Task: estimate the GGA-PBEsol result for wurtzite AlN with Si on 6.25% of the cation sites and compensating vacancies on 2.08% of the cation sites ((0001) film at +1% biaxial strain, one quasi-random Al44Si3N48 cell, uniform polarization reversal through the layered hexagonal structure) (remark: not checked against measurements).
Answer: ferroelectric switching energy barrier 302.1 meV per formula unit, E_reversed − E_initial (dopants fixed in place) -0.3 meV per formula unit and spontaneous polarization P_s (half the switched charge along c) 130.6 μC/cm²